Computed values

At the r2SCAN0 level, 9R-zinc sulfide shows a calculated bandgap of 4.46 eV. When ZnS (sphalerite, F-43m) is measured, the band gap is 3.54 eV (298 K).
According to HSE06, NiFeP (space group P-62m) ([11-20], [0001] shear strain component = +1.8%) has a calculated bandgap of 0.00 eV.
At the MS-PBEl level, Zn2Be2STe3 (space group Pmm2) shows a calculated bandgap of 1.86 eV.
According to LDA, CaTi2Cu3 (space group P4/mmm) (on the lattice of CaTi2Ir3) has a calculated bandgap of 0.00 eV.
According to HSE06, Ga2Cu2Se3Te (space group C2) ([100], [010] shear strain component = +1.2%) has a calculated bandgap of 1.31 eV.
According to PBEsol, Ga2ZnRh3 (space group P4/mmm) has a calculated bandgap of 0.00 eV.
According to HSE06, ScCsS2 (space group P6_3/mmc) (P = 3 GPa) has a calculated bandgap of 2.55 eV.
At the r2SCAN0 level, HgMoO4 (space group C2/c) (+2.4% uniaxial strain along [100]) shows a calculated bandgap of 4.41 eV.
According to r2SCAN, Cu3Hg2S3Te2 (space group R3m) has a calculated bandgap of 0.00 eV.
According to DD-r2SCANH, Zn2CdSSe2 (space group I-4m2) (keeping the MgZn2SSe2 lattice) has a calculated bandgap of 2.52 eV.
At the HSE12 level, PtRuCaSi2 (space group I-4m2) shows a calculated bandgap of 0.00 eV.
According to TM, ZnMoN2 (space group P63/mmc) (-1.5% biaxial strain in the (10-10) plane) has a calculated bandgap of 0.40 eV.
According to SOGGA11, Zn2SnO4 (space group I-42d) has a calculated bandgap of 1.67 eV.
According to DD-RSH-CAM, AlAsGeSe (space group P3m1) has a calculated bandgap of 1.63 eV.
According to HSE12s, CdZnZrY (space group I4/mmm) has a calculated bandgap of 0.00 eV.
According to r2SCAN, MgTiO3 (space group C2/m) has a calculated bandgap of 4.02 eV. As measured, MgTiO3 (R-3) has a band gap of 3.7 eV (298 K).
According to HSE06, ordered MoS0.5Se1.5 (space group P-3m1) has a calculated bandgap of 0.00 eV.
At the rev-vdW-DF2 level, Ca3GeS4 (space group Pmm2) shows a calculated bandgap of 1.24 eV.
According to r2SCAN+rVV10, PtV4 (space group C2/m) has a calculated bandgap of 0.00 eV.
According to HSE06, BiSnAu (space group F-43m) has a calculated bandgap of 0.00 eV.
According to r2SCAN-L, ordered Ge0.25Si0.75 (space group P-4m2) (+2.4% [100] uniaxial strain, lateral dimensions fixed) has a calculated bandgap of 0.58 eV.
At the HSE06 level, Lu2C3N6 (space group R-3c) (+1.6% [1-100] uniaxial strain, lateral dimensions fixed) shows a calculated bandgap of 5.39 eV.
According to PBEsol+D3(BJ)+U, ordered Hg0.25Zn0.75Se (space group R3m) (keeping the HgZn3S4 lattice) has a calculated bandgap of 0.62 eV.
At the HSE06 level, Nb5Ta4 (space group P-3m1) (keeping the Ta4W5 lattice) shows a calculated bandgap of 0.00 eV.
At the HSE12 level, WMoPt2 (space group Cmmm) shows a calculated bandgap of 0.00 eV.
According to HSE06, SnCaO2 (space group Pmmn) has a calculated bandgap of 1.23 eV.
At the DD-RSH-CAM level, VNa2KO8 (space group I-42m) shows a calculated bandgap of 6.07 eV.
According to HSE03, trigonal barium disilicide (space group P-3m1) has a calculated bandgap of 0.00 eV. Experiment gives BaSi2 (phase not stated) a band gap of 1.3 eV (approximate value).
According to r2SCAN, ordered Hf0.2Zr0.8 (space group Immm) (biaxial ε∥ = -2%, (010) plane) has a calculated bandgap of 0.00 eV.
At the r2SCAN+rVV10 level, NbHfZr2Se8 (space group C2/m) (biaxial ε∥ = -1%, (100) plane) shows a calculated bandgap of 0.00 eV.
According to QSGW, BeS (space group Fm-3m) has a calculated bandgap of 2.03 eV. In experiments on BeS (F-43m), the band gap is 5.5 eV.
At the ωB97X level, Zn3CdMg2Te6 (space group P3m1) shows a calculated bandgap of 6.23 eV.